Simulation summary

We ran r2SCAN meta-GGA on La2AgAu3In4 [P-4m2] and found that its La 5d PDOS at EF (states/eV/La atom) is 1.01, its La 4f PDOS at EF (states/eV/La atom) is 0.12, its Ag 4d PDOS at EF (states/eV/Ag atom) is 0.078, its Au 5d PDOS at EF (states/eV/Au atom) is 0.10, its In 5s PDOS at EF (states/eV/In atom) is 0.044 and its In 5p PDOS at EF (states/eV/In atom) is 0.54.
We ran r2SCAN meta-GGA on TiNb2V2B6 [Cmmm] (remark: metallic, and in good metals electrons carry most of the heat) and found that its B/G is 1.20, its longitudinal sound velocity is 9.64 km/s, its shear sound velocity is 6.06 km/s, its Debye sound velocity vD is 6.67 km/s, its TD is 928 K and its lower limit of lattice thermal conductivity is 2.6 W m⁻¹ K⁻¹.
We ran r²SCAN+U on Lu2Co(SO4)2(TeO3)2 [P-1] and found that its average net Bader charge per Lu atom is 2.32 e, its average net Bader charge per Co atom is 1.45 e, its average net Bader charge per Te atom is 2.41 e, its average net Bader charge per S atom is 4.11 e and its average net Bader charge per O atom is -1.37 e.
When Ca3Ni8Ag [R3m] is calculated with r2SCAN meta-GGA, the cell volume per atom is 14.4 A^3/atom.